DFT results

amorphous oxide with a metal composition of In:Ga:Zn = 10:1:1, O atom (bonded to 2 In and 1 Ga; 3.87 Å from the defect) at an O vacancy (charge +2; the missing O was bonded to 4 In; nearest metals In at 2.2 Å, In at 2.4 Å, In at 2.7 Å, In at 2.8 Å and In at 3.5 Å)
functional: LAK on r²SCAN geometries
remark: such values missed their lab check; a learned potential made the glass
quadrupole coupling C_Q of ¹⁷O: -2.70 MHz

a-InZnO (In:Zn = 1:5), O atom (bonded to 3 In and 1 Zn; 3.67 Å from the defect) at an O vacancy holding one H (charge -1; as H on metal; the missing O was bonded to 1 In and 3 Zn; nearest metals Zn at 1.8 Å, Zn at 2.0 Å, Zn at 2.2 Å, In at 2.7 Å and Zn at 3.0 Å)
functional: HSE06 on r²SCAN geometries
remark: such values missed their lab check; a learned potential made the glass; it may ionize in a larger cell; metals trap two of the electrons, and in HSE06 such forms are almost never as stable as charge +1; includes a lasting rearrangement of the glass
quadrupole coupling C_Q of ¹⁷O: -2.49 MHz

a-InGaO (In:Ga = 1:5), O atom (bonded to 1 In and 2 Ga; 2.66 Å from the defect) at an O vacancy (charge 0; the missing O was bonded to 3 Ga; nearest metals Ga at 1.5 Å, Ga at 1.7 Å, Ga at 1.9 Å, Ga at 3.6 Å and Ga at 3.6 Å)
functional: LAK on r²SCAN geometries
remark: such values missed their lab check; a learned potential made the glass
quadrupole coupling C_Q of ¹⁷O: -5.71 MHz

amorphous oxide with a metal composition of In:Ga:Zn = 2:3:1, O atom (bonded to 2 Ga and 1 Zn; 3.24 Å from the defect) at an O vacancy holding one H (charge +1; as H on metal; the missing O was bonded to 2 In and 1 Ga; nearest metals Ga at 1.9 Å, In at 1.9 Å, In at 2.5 Å, Ga at 2.9 Å and Zn at 3.0 Å)
functional: HSE06 on r²SCAN geometries
remark: such values missed their lab check; a learned potential made the glass
quadrupole coupling C_Q of ¹⁷O: 5.94 MHz

underdense amorphous InGaZnO4 of density 5.53 g/cm³, O atom (bonded to 3 In and 1 Ga; 3.61 Å from the defect) at an O vacancy with one H 2.5 Å away (charge -1; as H on metal; the missing O was bonded to 4 In; the metals nearest to the vacant site are In at 1.9 Å, In at 2.0 Å, In at 2.5 Å, In at 2.7 Å and Ga at 3.6 Å)
functional: HSE06 on r²SCAN geometries
remark: such values missed their lab check; a learned potential made the glass; metals trap two of the electrons, and in HSE06 such forms are almost never as stable as charge +1; includes a lasting rearrangement of the glass
quadrupole coupling C_Q of ¹⁷O: 3.06 MHz

a-GaZnO (Ga:Zn = 1:2), O atom (bonded to 2 Ga and 2 Zn at 1.83 to 2.14 Å), undefected host, quenched structure no. 5
functional: LAK on r²SCAN geometries
remark: such values missed their lab check; a learned potential made the glass; the sign means little, as η is near 1
quadrupole coupling C_Q of ¹⁷O: 1.66 MHz

amorphous In-Ga-Zn oxide (In:Ga:Zn = 4:1:1), O atom (bonded to 2 In and 1 Ga; 3.62 Å from the defect) at interstitial H (charge -1; as a hydroxyl; nearest metals Zn at 2.4 Å, In at 2.7 Å, In at 3.1 Å, Ga at 3.1 Å and Ga at 3.2 Å)
functional: LAK on r²SCAN geometries
remark: such values missed their lab check; a learned potential made the glass; it may ionize in a larger cell; metals trap two of the electrons, and in HSE06 such forms are almost never as stable as charge +1; includes a lasting rearrangement of the glass
quadrupole coupling C_Q of ¹⁷O: 4.12 MHz

a-InGaO (In:Ga = 1:2), O atom (bonded to 1 In and 2 Ga at 1.87 to 2.13 Å), undefected host, quenched structure no. 5
functional: r²SCAN with semicore states
remark: such values missed their lab check; a learned potential made the glass
quadrupole coupling C_Q of ¹⁷O: 5.19 MHz

amorphous oxide with a metal composition of In:Ga:Zn = 1:1:2, O atom (bonded to 1 In, 1 Ga and 1 Zn at 1.80 to 2.10 Å) (the lower in coupling of 2 such), undefected host, quenched structure no. 8
functional: LAK on r²SCAN geometries
remark: such values missed their lab check; a learned potential made the glass
quadrupole coupling C_Q of ¹⁷O: 4.16 MHz

a-GaZnO (Ga:Zn = 2:1), O atom (bonded to 3 Ga; 3.26 Å from the defect) at interstitial H (charge +1; as a hydroxyl; nearest metals Zn at 2.3 Å, Ga at 2.4 Å, Zn at 2.8 Å, Ga at 3.0 Å and Ga at 3.1 Å)
functional: LAK on r²SCAN geometries
remark: such values missed their lab check; a learned potential made the glass
quadrupole coupling C_Q of ¹⁷O: 5.19 MHz

amorphous oxide with a metal composition of In:Ga:Zn = 1:4:1, O atom (bonded to 3 Ga; 3.31 Å from the defect) at an O vacancy holding one H (charge -1; as H on metal; the missing O was bonded to 2 Ga and 1 Zn; nearest metals Ga at 1.3 Å, Ga at 1.7 Å, Zn at 2.1 Å, Ga at 3.0 Å and Ga at 3.5 Å)
functional: r2SCAN
remark: such values missed their lab check; a learned potential made the glass; metals trap two of the electrons, and in HSE06 such forms are almost never as stable as charge +1
quadrupole coupling C_Q of ¹⁷O: 5.90 MHz
field-gradient asymmetry η: 0.30

a-GaZnO (Ga:Zn = 5:1), O atom (bonded to 2 Ga and 1 Zn; 3.08 Å from the defect) at interstitial H (charge -1; as H on metal; nearest metals Ga at 1.5 Å, Zn at 2.0 Å, Ga at 3.0 Å, Ga at 3.3 Å and Ga at 3.3 Å)
functional: r2SCAN
remark: such values missed their lab check; a learned potential made the glass; usually not the lowest form at this charge; includes a lasting rearrangement of the glass; the sign means little, as η is near 1
quadrupole coupling C_Q of ¹⁷O: 4.64 MHz
field-gradient asymmetry η: 1